With RPBE on rescaled r2SCAN geometries, we obtain for cleavage along a (111) plane decorated with N interstitials in Ir (iridium) (#225) (Γ_N = 3.91 nm⁻² (1 per 4 primitive 2D cells), cell charge q = 0, cleaved between atomic planes spaced by 2.22 Å) (remark: not checked against measurements) a change in rigid work of separation per N atom relative to the pure crystal of -1.98 eV, a peak cohesive stress in unrelaxed cleavage, approximated by the stress at r2SCAN's peak-stress opening of 32.4 GPa and an estimated change in peak cohesive stress (σ_max − σ_max,pure)/σ_max,pure at the r2SCAN peak-traction opening of -13.2 %.